Computed values

Q: What does DFT (r2SCAN) give for the (11-20) face of Ba7Zr(BO3)6 in R-3, No. 148 (terminated by half a layer of Ba2O2 over Ba)?
A: The out-of-plane displacement of outer barium atoms (positive away from the slab centre) is -0.22 Å and the out-of-plane displacement of outer oxygen atoms (positive away from the slab centre) is -0.18 Å.

Task: estimate the DFT (r2SCAN) result for anticotunnite lithia.
Answer: nearest-neighbour Li–O distance 1.94 Å

Q: What does r²SCAN with HSE06 band edges give for a vacancy on the Ga sublattice in orthorhombic lanthanum gallium oxide (remark: further charges may be stable)?
A: The zero-phonon line (ZPL) for electron capture at q = -2 is 4.07 eV, the Franck–Condon relaxation energy on electron trapping by the -2 charge state is 1.08 eV, the average phonon energy for electron capture in charge state -2 is 48 meV, the lower-bound Huang-Rhys factor for capture of an electron by the defect with charge -2 is 22.4, the classical barrier for electron capture by multiphonon emission at a center of charge -2 is 2.08 eV and the emission maximum assuming radiative electron capture by a center of charge -2 is 2.99 eV.

Task: estimate the DFT (r2SCAN) result for the (10-11) face of SrIr2P2 in P3_221, No. 154 (terminated by half a layer of Ir over P, Ir and P).
Answer: work function 4.14 eV

Q: What does DFT (r2SCAN) give for a substitutional La impurity at the Zr site paired with a substitutional Hf impurity at the Zr site in monoclinic zirconium oxide in P2_1/c, No. 14 (remark: the host may rearrange around Hf_Zr–La_Zr(+1))?
A: The donor level (+/0) above Ev is -0.14 eV.

Task: estimate the r²SCAN+U result for the (001) face of Ba2YMoO6 in P-1, No. 2 (terminated by YMoO4 over O, from the bulk band edges).
Answer: electron affinity 3.11 eV

Q: What does DFT (r2SCAN) give for the (0001) face of CaIn2P2 in P6_3/mmc, No. 194 (terminated by In over P, from the bulk band edges)?
A: The ionisation energy is 4.35 eV.

Q: What does r²SCAN+rVV10 with HSE06 band edges give for a substitutional Si impurity at the Ga site in GaAl3Sb4 in P-43m, No. 215 (growth conditions giving the lowest defect formation energy)?
A: The defect formation energy with EF halfway between the VBM and CBM is 0.69 eV.

Task: estimate the r²SCAN with HSE06 band edges result for a substitutional Si impurity at the Al site in Cu2Al2TeSe3 in C2, No. 5.
Answer: donor level (+/0) above Ev 1.57 eV, donor level (+/0) below Ec 0.51 eV, acceptor level (0/−) above Ev 1.65 eV and acceptor level (0/−) below Ec 0.44 eV

Q: What does r²SCAN+rVV10 give for Ba6Pd2Ge in Fmmm, No. 69?
A: The E_exf is 44.1 meV Å⁻², the layer exfoliation energy (ΔE_exf) is 231 meV per atom, the monolayer DOS at EF is 0.59 per eV per atom, the monolayer work function is 2.82 eV and the M_tot (monolayer) is 2.69 μB per formula unit.

Q: What does hybrid DFT (HSE06) give for the (101) surface of RbReO4 in I41/a (ending in Rb over O, from the bulk band edges)?
A: The electron affinity is 1.80 eV.

Q: What does DFT (r2SCAN) give for the (110) surface of Cu2Al2Se3S in C2 (ending in Cu over Se, from the bulk band edges)?
A: The electron affinity is 3.56 eV.

Task: estimate the DFT (r2SCAN) result for the (101) face of Sc2Rh4InAl in P4/mmm, No. 123 (terminated by half a layer of Sc over Rh).
Answer: out-of-plane displacement of outer scandium atoms (positive away from the slab centre) -0.21 Å

Task: estimate the r²SCAN+rVV10 with HSE06 band edges result for In on Cd's site in MgCd2Te3 in Cc (site 4a at 0.0 0.25 0.5, in the growth that favours it most).
Answer: defect formation energy of the +1 charge state for EF at the valence band edge -0.96 eV and defect formation energy of the -1 charge state for EF at the valence band edge 2.94 eV

Q: What does hybrid DFT (HSE06) give for the (010) face of Cd4Te3S in Pmm2, No. 25 (terminated by CdTe over CdTe and CdTe, from the bulk band edges)?
A: The ionisation energy is 5.70 eV.

Task: estimate the r²SCAN+rVV10 with HSE06 band edges result for a substitutional Y impurity at the Cd site in HgCd3Cl8 in R-3m, No. 166 (chemical potentials set by the host's decomposition products).
Answer: defect formation energy of the +1 charge state for EF at the valence band edge -1.57 eV and defect formation energy of the -1 charge state for EF at the valence band edge 4.56 eV